The (100) surface plane of HfRuNiSi2 in I-4m2 (7.6 Å film) was studied in DFT-r2SCAN, where its surface energy γ equals 2.48 J/m2.
Within DFT-PBEsol, KNi2TeSe in Cmcm (remark: doubtful: the cell and its end members may not have kept one structure) is found to have a KNi2Te2–KNi2Se2 mixing energy (I4/mmm endmembers as reference) of -2.251 meV per atom.
The (100) surface plane of Ti2VC3 in I4/mmm (6.0 Å film) was studied in DFT-HSE06 (remark: doubtful: it includes the strain energy of another functional's geometry), where its surface energy γ equals 3.62 J/m2.
A carbon-on-nitrogen substitution (next to 6 Hf) in Hf2ZrTiN4 in P3m1 (1 in 16) was studied in DFT-HSE06, where its average DOS within approximately ±0.4 eV of the Fermi level equals 0.215 states/eV per atom.